clean Ta(110), ordered monolayer of the sulfonic acid C12H26O3S (R-SO3H → RSO3* + ½ H2, R = dodecyl), molecules packed at 5.21 per nm², 2 to a cell by r²SCAN+rVV10 on rev-vdW-DF2 geometries (remark: not checked against measurements) -> monolayer formation energy per molecule from the uncoated substrate and the vapor (negative values favorable) -3.61 eV, substrate workfunction (WF) before SAM deposition 5.00 eV
bare Au(111), ordered monolayer of the thiol C11H24OS (R-SH → RS* + ½ H2, R = 11-hydroxyundecyl), 5.49 molecules per nm², 2 per cell by r²SCAN+rVV10 on rev-vdW-DF2 geometries (remark: not checked against measurements; without the metal adatoms that real thiolates bind; without the herringbone reconstruction) -> monolayer formation energy per molecule from the uncoated substrate and the vapor (negative values favorable) -1.51 eV
bare Cu(100), ordered monolayer of the alcohol C4H10O (R-OH → RO* + ½ H2, R = butyl), 4.51 molecules per nm², 2 per cell by r²SCAN+rVV10 on rev-vdW-DF2 geometries (remark: not checked against measurements) -> monolayer formation energy per molecule from the uncoated substrate and the vapor (negative values favorable) -0.90 eV, substrate workfunction (WF) before SAM deposition 4.65 eV